First-principles data

compound & symmetry & functional & remark & mixing energy relative to Ta$_{3}$B$_{4}$ and Ta$_{3}$Ga$_{4}$ in the Immm structure [meV atom⁻¹] \\
\hline
Ta$_{3}$GaB$_{3}$ & Imm2, orthorhombic & GGA-PBEsol & doubtful: the cell and its end members may not have kept one structure & 174.7 \\